Calculated properties

Y2Cu12Al5 (space group R-3m, #166) | r²SCAN | volume: 14.2 Å³ per atom